Simulation summary

kesterite Cu2ZnSnSe4 (I-4), rhenium replacing tin, substitution level 1/5 / AK13 / total spin moment m_s of the cell: 1 μB / maximum site-projected spin moment: 0.808 μB
Ba5V5O14 (P-3m1), bromine replacing vanadium (site 1 of 3), substitution level 1/5 / hybrid DFT (HSE06) / total spin moment m_s of the cell: 1 μB / maximum site-projected spin moment: 0.392 μB
rhombohedral Bi2Se3 (R-3m), Re substituting for Bi, 1 in 14 / SCAN+rVV10 (remark: doubtful: the moment doesn't fit the electron count, so bands are partly filled on this k-mesh) / total spin moment m_s of the cell: 2.213 μB / maximum site-projected spin moment: 1.657 μB
Co4B6O13 (I-43m), bismuth replacing cobalt, substitution level 1/8 / PBEsol+U (remark: not the ground state) / total spin moment m_s of the cell: 20 μB / maximum site-projected spin moment: 2.774 μB
zinc blende ZnS, platinum replacing zinc, substitution level 1/16 / AM05+U / total spin moment m_s of the cell: 1.998 μB / maximum site-projected spin moment: 0.882 μB
MgPb2SSe2 (P3m1), neutral lead on the sulfur site, simulation box of 24 atoms / DFT (PBEsol) (remark: doubtful: the moment doesn't fit the electron count, so bands are partly filled on this k-mesh) / total spin moment m_s of the cell: 0.684 μB / maximum site-projected spin moment: 0.145 μB
Mg2SiO4 (P-3m1), Cr substituting for Si, 1 in 6 / PBEsol+U / total spin moment m_s of the cell: 2 μB / maximum site-projected spin moment: 1.955 μB
beta-BiNbO4, strontium replacing bismuth (6-fold site), Sr doping level: 25% / mBEEF / total spin moment m_s of the cell: 0.999 μB / maximum site-projected spin moment: 0.171 μB
Rb2CN2 (C2/m), boron replacing carbon, substitution level 1/7 / DFT (r2SCAN) / total spin moment m_s of the cell: 1 μB / maximum site-projected spin moment: 0.280 μB
AuI (Cmme), sulfur replacing iodine, substitution level 1/16 / r²SCAN+rVV10 (remark: doubtful: the moment doesn't fit the electron count, so bands are partly filled on this k-mesh) / total spin moment m_s of the cell: 0.704 μB / maximum site-projected spin moment: 0.337 μB
Cu2MnZrS4 (Fmm2), Mg substituting for Cu, 1 in 8 / DFT (PBEsol) / total spin moment m_s of the cell: 0.996 μB / maximum site-projected spin moment: 3.898 μB
ordered Ga0.5Al0.5As (P3m1), neutral gallium vacancy (site 1 of 3), simulation box of 48 atoms / mBEEF (remark: doubtful: the moment doesn't fit the electron count, so bands are partly filled on this k-mesh) / total spin moment m_s of the cell: 1.222 μB / maximum site-projected spin moment: 0.283 μB
Ca6Sn2O (Fm-3m), neutral tin vacancy, simulation box of 36 atoms / DFT-LDA (remark: doubtful: the moment doesn't fit the electron count, so bands are partly filled on this k-mesh) / total spin moment m_s of the cell: 1.461 μB / maximum site-projected spin moment: 0.023 μB
ordered Na0.5Li0.5SnBr3 (R3), bismuth replacing tin (site 1 of 2), substitution level 1/6 / hybrid DFT (HSE06) / total spin moment m_s of the cell: 1 μB / maximum site-projected spin moment: 0.403 μB
scheelite-type YVO4 (I4_1/a), tungsten replacing vanadium, substitution level 1/4 / v2-sregTM / total spin moment m_s of the cell: 1.001 μB / maximum site-projected spin moment: 0.411 μB
tetradymite-type Sb2SeTe2 (R-3m), Fe substituting for Sb, 1 in 14 / DFT (r2SCAN) / total spin moment m_s of the cell: 5 μB / maximum site-projected spin moment: 3.695 μB